DFT results

Crystal	Space group	System	Theory	Remark	Result
alpha-Al2O3	-	Ni interstitial defect (Ni(i)), lowest-energy configuration for each charge state	HSE06 hybrid DFT	not checked against measurements	(2+/+) thermodynamic transition level above the valence band edge 4.48 eV; pressure coefficient of the (+2/+1) charge transition level with respect to the valence band edge -5 meV/GPa; pressure coefficient of the energy separation from the (+2/+1) level up to the CBM 57 meV/GPa
non-crystalline HfO2 with 6.7 surface OH groups per square nanometer	-	tetrakis(dimethylamido)hafnium adsorbed, 10 Pa gas pressure, 1.19 nm² cell	transition-state theory on optB88-vdW//r²SCAN+rVV10	not checked against measurements; includes a rearrangement of the surface; one patch of a glass that a learned potential made	common logarithm of the fraction of sites occupied by the intact molecule at equilibrium at 250 °C, disregarding reactions -0.8
gaseous WCl3	-	name: tungsten trichloride	r²SCAN-D4//ωB97X-D3(BJ)	not checked against measurements	IE_v 8.28 eV; VEA 1.35 eV; EA_ad 1.73 eV; vertical detachment energy (VDE) of the anion 2.50 eV
N-Al2Ga dangling bond near the polar Al0.25Ga0.75N/SiO2 interfaces	-	0.8 Å into the Al0.25Ga0.75N from interface 2, the N face, (000-1), of Al0.25Ga0.75N against SiO2, total charge 0, reaction: N• + H2 → N-H + H	RPBE + transition-state theory with a kT/h prefactor	one path at one site in one model; not checked against measurements	base-10 logarithm of the reverse rate constant (s⁻¹) including zero-point energy at 125 °C 8.4; base-10 logarithm of the reverse rate constant (s⁻¹) including zero-point energy at 400 °C 10.5
Al3Sc(111), Al/Sc-terminated: cyclo[C(CH2)CCHCHCH]* → cyclo[C(CH)CCHCHCH]* + H*	-	-	RPBE//rev-vdW-DF2	not checked against measurements	ΔEr (each adsorbed species calculated separately) 0.12 eV
gaseous CrCl2⁺	-	cation of: chromium dichloride	ωB97M-V//ωB97X-D3(BJ)	-	ground state multiplicity M 4
Co	P6_3/mmc, hexagonal	O diffusing interstitially, ferromagnetic, in the fastest direction, nearly isotropic, under 1 bar each of H2O and H2, as if the solution stayed dilute and no compound formed	r²SCAN + harmonic transition-state theory on rescaled RPBE geometries and vibrations	the same calculation in RPBE missed its lab check on diffusivities; this functional tends to overestimate metals' moments	log₁₀[Φ/(atoms m⁻¹ s⁻¹)] at 100 °C -18.6; log₁₀[Φ/(atoms m⁻¹ s⁻¹)] at 400 °C -1.1; log₁₀[Φ/(atoms m⁻¹ s⁻¹)] at 800 °C 7.1
dissociative electron attachment to gas-phase BrF4 yielding BrF3⁻ + F	-	-	r²SCAN-D4//ωB97X-D3(BJ)	not checked against measurements	thermochemical threshold Eth(0 K) -1.84 eV
single Au atom on freestanding pristine monolayer 1H-MoS2	-	saddle-point geometry for through-sheet diffusion	r²SCAN+rVV10	-	atom-to-midplane distance of the sheet 0.00 Å; QTAIM charge of Au -0.13 e; Hirshfeld spin population of Au, N↑ − N↓ 0.07 μB; total magnetisation 1 μB; shortest gold–sulfur distance 2.36 Å; shortest gold–molybdenum distance 2.45 Å
amorphous mixed oxide of indium, gallium and zinc in the atomic proportions 3:1:1	-	O atom (bonded to 2 Ga and 1 Zn at 1.82 to 1.91 Å), sample 3, generated by quenching, no defect introduced	r²SCAN with semicore states	such values missed their lab check; a learned potential made the glass	nuclear quadrupole coupling constant C_Q of ¹⁷O 4.57 MHz
amorphous In-Ga-Zn oxide (In:Ga:Zn = 5:1:3)	-	O atom (neighbours Ga at 1.86 Å (which has 4 O), Zn at 1.93 Å (4 O), In at 2.03 Å (6 O); 3.53 Å from the defect) at interstitial H (charge -1; as H on metal; nearest metals Zn at 1.7 Å, Ga at 1.7 Å, Zn at 2.8 Å, Zn at 2.9 Å and Ga at 3.1 Å)	r2SCAN meta-GGA	not checked against measurements; a learned potential made the glass; usually not the lowest form at this charge; includes a lasting rearrangement of the glass; without the cell's charged background, about 0.2 eV higher per unit of positive charge; with the core hole its sign may differ	initial-state ΔBE(O 1s) vs. the O mean in the defect-free film -0.85 eV; O 1s binding energy shift in the initial-state approximation, relative to the same atom without the defect -1.11 eV
dissociative electron attachment to gas-phase TaF5(THF) yielding F and TaF4(THF)⁻ as a loosely bound ion–neutral complex	-	thf: tetrahydrofuran	B2GP-PLYP-D3(BJ)//ωB97X-D3(BJ)	not checked against measurements	thermochemical threshold Eth(0 K) 5.19 eV
sinoite (Si2N2O)	-	N-on-O antisite defect (N(O)), charge -1, Cs symmetry, atom: the defect's N, with 2 Si as neighbours	r2SCAN meta-GGA	-	largest wavenumber from the one-atom partial Hessian (rest of the lattice frozen) 1181 1/cm; Einstein wavenumber along the intermediate principal axis (all other atoms fixed) 474 1/cm; Einstein-oscillator wavenumber ν̃_E for one atom vibrating along its axis of smallest force constant in an otherwise rigid lattice 310 1/cm
ZB GaAs	-	H interstitial defect (H(i)), charge -1, C3v symmetry, local vibrational mode: the highest of 2, mainly a stretch of Ga-H	PBEsol at r²SCAN's lattice	-	ω_harm (64-site cell, 1 k-point) 1380 1/cm
reaction IrCp(CO)2* → Ir(CO)2* + (Cp)* on Ir(211)	-	-	harmonic transition-state theory on optB88-vdW//rev-vdW-DF2	the same calculation in rev-vdW-DF2 missed its lab check on barriers; the barrier may be too low, as DFT didn't follow the whole path; it probably has a faster way to split; an earlier saddle may be higher	log10 kb (s⁻¹ per site, unit coverages) at 300 °C 5.8; log10 of the reaction probability per gas-surface collision at 300 °C 0.0
bixbyite Y2O3	-	O vacancy defect (Vac(O)), lowest-energy configuration for each charge state	HSE06 hybrid DFT	the supercell may bias an open shell's anisotropy; not checked against measurements	CTL (+1/0) referenced to the valence band edge, cell volume changed hydrostatically by -1.5% 4.200 eV; CTL (+1/0) referenced to the valence band edge, cell volume changed hydrostatically by +1.5% 4.185 eV; (+1/0) transition level above the valence band maximum under -2% biaxial (001) in-plane strain, for the lowest-energy orientation 4.164 eV; (+1/0) transition level above the valence band maximum under +2% biaxial (001) in-plane strain, for the lowest-energy orientation 4.119 eV; (+1/0) charge transition level above the VBM at -1% strain under uniaxial stress along [110], most favorable defect orientation 4.192 eV; (+1/0) charge transition level above the VBM at +1% strain under uniaxial stress along [110], most favorable defect orientation 4.184 eV
CH3CCHCCH3 adsorbed on the Co/Si-terminated CoSi2(110) surface	-	-	optB88-vdW//rev-vdW-DF2	the same calculation in rev-vdW-DF2 missed its lab check	energy of formation from CH4(g) and H2(g) 3.38 eV
β-Ga2O3	-	C substitutional on O (C(O)), lowest-energy configuration for each charge state	HSE06 hybrid DFT	not checked against measurements	CTL (+4/0) referenced to the valence band edge, cell volume changed hydrostatically by -1.5% 2.283 eV; CTL (+4/0) referenced to the valence band edge, cell volume changed hydrostatically by +1.5% 2.328 eV; thermodynamic transition level ε(+4/0) relative to the valence band maximum under -2% biaxial strain in the (001) plane 2.365 eV; thermodynamic transition level ε(+4/0) relative to the valence band maximum under +2% biaxial strain in the (001) plane 2.172 eV; (+4/0) charge transition level above the VBM at -1% strain under uniaxial stress along [100] 2.318 eV; (+4/0) charge transition level above the VBM at +1% strain under uniaxial stress along [100] 2.291 eV
beta-Si3N4	P6_3/m, hexagonal	Ge substitutional on Si (Ge(Si)), charge state -2, off-site Ge (interstitial–vacancy-like), free-carrier scattering neglected, defect concentration 1×10²⁰ cm⁻³	PBEsol (partly with r²SCAN force constants) + T-matrix and Boltzmann transport	the same calculation in r2SCAN missed its lab check on dopants that give free carriers; the defect's scattering is probably a little low; may not be converged in the phonon mesh; this method makes the pure crystal's conductivity far too high	κL (⊥ c, 300 K) 52.2 W m⁻¹ K⁻¹; κph(300 K) along c 91.5 W m⁻¹ K⁻¹
interstitial-type O defect near the boundary of non-crystalline Al2O3 on non-crystalline InGa3Zn2O8	-	0.9 Å into the amorphous InGa3Zn2O8 from interface 2, bonded to 1 Al + 1 In + 1 O at charge +2, bonded to 1 Ga + 1 In + 1 Zn at charge -2	HISS	one site in one model; a metastable level in HSE06; the glass itself may hold the carrier; includes a wider rearrangement of the stack; the defect moves or rebonds away from this site; not converged with the cell's size; its depth differs with its charge; the same calculation in HSE06 missed its lab check	trap energy ET − EV for the 0/-1 transition, with respect to the a-InGa3Zn2O8 valence band 2.94 eV
antipolar orthorhombic (Pbca) HfO2 with Ba on 3.12% of the cation sites and compensating vacancies on 1.56% of the O sites	-	clamped to the polar phase's (001) plane at -3% biaxial strain, in its own lowest orientation, one quasi-random Hf31BaO63 cell	r2SCAN meta-GGA	not checked against measurements	energy relative to the polar orthorhombic Pca2_1 film -87.6 meV per formula unit
neutral S atom interacting with a neutral W atom in vacuum	-	most stable electronic state found, E = 0 for the dissociated atoms	scalar-relativistic CCSD(T)	not checked against measurements; lacks spin-orbit coupling, which matters here	interatomic potential at 1.5 Å 8.267 eV; interatomic potential at 1.6 Å 2.604 eV
the gas-phase protolysis ZrCl4 + H2O2 → Zr(OOH)Cl3 + HCl	-	-	ωB97X-D3(BJ)	-	R_Zr–Cl (reacting bond in reactant 1) 2.31 Å; Mayer bond order (MBO) of the reactive Zr–Cl bond in the first reactant 1.12; Zr partial charge in the first reactant (Hirshfeld scheme) 0.63 e; reacting H-O bond distance in reactant 2 0.97 Å; MBO(H–O) for the reacting bond in the second reactant 0.98
gaseous RuMe3	-	name: trimethylruthenium	B2GP-PLYP-D3(BJ)//ωB97X-D3(BJ)	not checked against measurements	IE_v 7.48 eV; adiabatic ionisation potential (AIP) 7.32 eV; VEA 0.83 eV; EA_ad 0.90 eV; vertical detachment energy (VDE) of the anion 0.89 eV